{"formula": "HfTa3SiB3O16", "sg": "P-4m2", "xc": "HSE06", "magnetic moment per atom [μB per atom]": 0.00}
{"formula": "Ra3SnO", "sg": "Pm-3m", "xc": "r2SCAN+rVV10", "magnetic moment per atom [μB per atom]": 0.00}
{"formula": "rock-salt scandium monoselenide", "xc": "r2SCAN", "magnetic moment per atom [μB per atom]": 0.00}
{"formula": "Zr3TiPt2N", "sg": "Fd-3m", "xc": "r2SCAN", "magnetic moment per atom [μB per atom]": 0.00}